Formula; Space group; Case; Functional; Remark; Result
CoKO₂; Cmme; neutral interstitial K, 32-atom supercell, referenced to the pure elements; r2SCAN meta-GGA; doubtful: it includes the strain energy of another functional's geometry; defect formation energy 2.5 eV
strontium aluminum niobate; P4/mmm; -; HSE06@PBE; -; calculated VBM–CBM gap 2.5 eV